Calculated properties

[an independent-particle absorption spectrum (r2SCAN, shifted to HSE06's gap)] Li2CuNbS4 (P31): birefringence (λ = 589 nm) = 0.026, 589 nm refractive index = 2.24, calculated energy of the absorption threshold above the fundamental gap = 0.20 eV
[r2SCAN meta-GGA] Pb3Ti2O7 (Imm2): average electron effective mass = 2.30 m_e